DFT results

[r2SCAN] CoMoB [Pnma, No. 62]: rms group velocity of electrons at the Fermi energy = 2.50 10⁵ m/s, a-axis plasma frequency = 1.69 eV, ω_p (E ∥ b) = 2.27 eV, ħω_p,c = 1.82 eV
[r2SCAN] CdNi2Ca2 [Immm, No. 71]: rms group velocity of electrons at the Fermi energy = 5.43 10⁵ m/s, a-axis plasma frequency = 4.66 eV, ω_p (E ∥ b) = 4.69 eV, ħω_p,c = 4.08 eV
[r2SCAN] Ta3Te4 [P63/m]: rms group velocity of electrons at the Fermi energy = 2.98 10⁵ m/s, a-axis plasma frequency = 0.68 eV, ω_p (E ∥ b) = 0.68 eV, ħω_p,c = 3.25 eV, maximum-to-median ratio of the three plasma frequency components, calculated with r2SCAN = 4.8
[r2SCAN] HgAu3 [Pmma, No. 51]: rms group velocity of electrons at the Fermi energy = 10.00 10⁵ m/s, a-axis plasma frequency = 5.98 eV, ω_p (E ∥ b) = 5.10 eV, ħω_p,c = 6.80 eV
[r2SCAN] TiScN2 [R-3m, No. 166]: rms group velocity of electrons at the Fermi energy = 6.19 10⁵ m/s, a-axis plasma frequency = 5.72 eV, ω_p (E ∥ b) = 5.72 eV, ħω_p,c = 5.56 eV
[r2SCAN] Al4Ir [C2/m, No. 12]: rms group velocity of electrons at the Fermi energy = 6.73 10⁵ m/s, a-axis plasma frequency = 3.83 eV, ω_p (E ∥ b) = 5.60 eV, ħω_p,c = 3.69 eV
[r2SCAN] Hg2Au [I4/mcm, No. 140]: rms group velocity of electrons at the Fermi energy = 11.23 10⁵ m/s, a-axis plasma frequency = 6.55 eV, ω_p (E ∥ b) = 6.55 eV, ħω_p,c = 5.36 eV
[r2SCAN] Ca2YCu [Cmcm]: rms group velocity of electrons at the Fermi energy = 3.36 10⁵ m/s, a-axis plasma frequency = 2.98 eV, ω_p (E ∥ b) = 2.83 eV, ħω_p,c = 3.68 eV